Computed values

With GGA-PBEsol, we obtain for random substitution of tungsten by titanium in wolfram [Im-3m, cubic] (12.0 defects per 100 lattice sites) a ρ of 18.0 g/cm^3 and a volume change relative to the perfect crystal with the same number of lattice sites (uncertainty at least 0.5 percentage points) of -0.3 %.
With rev-vdW-DF2, we obtain for solid Ga2(C5H10N)2(Me)4 (C5H10N has SMILES [NH-]C1CCCC1) (molecular crystal, space group P21, hypothetical packing copied from the Al analogue) a ρ of 1.430 g/cm^3, a lattice parameter along the unique axis of 12.056 Å and a lowest zone-center optical phonon frequency of 15 cm-1.
With GGA-PBEsol, we obtain for randomly placed Rh atoms on Ru sites in Ru [P63/mmc] (6.2 per 100 lattice sites) a ρ of 12.7 g/cm^3 and a volume change relative to the perfect crystal with the same number of lattice sites (uncertainty at least 0.5 percentage points) of 0.0 %.
With rev-vdW-DF2, we obtain for solid Er2(OtBu)2(C5H5)4 (crystal of discrete molecules packed in P21/c, 2 f.u. in the primitive cell) a ρ of 1.986 g/cm^3, a lattice parameter along the unique axis of 15.596 Å and a lowest zone-center optical phonon frequency of 17 cm-1.